DFT results

1. wurtzite AlN [P63mc], +3.38% shear strain between [0001] and [11-20]: PBEsol static dielectric constant κ 8.6 [lab value: unstrained AlN (P63mc): static permittivity = 8.7 (at 10 GHz)]
2. CsGaS2-mC16: r²SCAN static dielectric constant κ 7.8
3. HfSi5C6 [R3]: PBEsol static dielectric constant κ 14.3
4. Rb2PbZnF6 [Fm-3m], at 2.5 GPa: PBEsol static dielectric constant κ 15.4
5. CsGaCdBr6 [P312]: PBEsol static dielectric constant κ 7.9
6. CsNaSeF6 [P312, trigonal], -2% biaxial strain in the (0001) plane: PBEsol static dielectric constant κ 7.8
7. Na2CdSiSe4 [I-4, tetragonal]: PBEsol static dielectric constant κ 9.5
8. ordered AgTe0.5S1.5 [Cc, monoclinic]: PBEsol (remark: doubtful) static dielectric constant κ 18.0
9. Rb2SeBr4 [I4/mmm, tetragonal]: PBEsol static dielectric constant κ 7.0
10. AgCd2InS4 [I-42m, tetragonal]: r²SCAN (remark: doubtful) static dielectric constant κ 9.3
11. Ca2CdSO6 [R-3, rhombohedral]: r2SCAN+D3(BJ)-ATM static dielectric constant κ 15.8
12. Zn2BN2Cl [C2/c, monoclinic]: r²SCAN static dielectric constant κ 8.9
13. AgAlS2 [R-3m]: r2SCAN+D3(BJ)-ATM static dielectric constant κ 9.4
14. AgCu2VSe4 [P-42m, tetragonal]: PBEsol (remark: doubtful) static dielectric constant κ 8.7
15. tetragonal SrHfO3 [I4/mcm], +1.5% biaxial strain in the (110) plane: r²SCAN (remark: doubtful: two programs disagree under PBEsol) static dielectric constant κ 39.3 [lab value: unstrained SrHfO3 (Pnma): static permittivity = 19 (approximate value)]
16. Sr3SSe2 [P-3m1, trigonal]: PBEsol static dielectric constant κ 11.5